Calculated properties

1. B2 RuGa (space group Pm-3m), (111) surface, ending in half a plane of Ru over Ga: r2SCAN electron work function 4.82 eV
2. HoCu4Cd (space group F-43m), (111) facet, terminated by half a plane of Cd, with 3 Cu beneath: r2SCAN electron work function 3.92 eV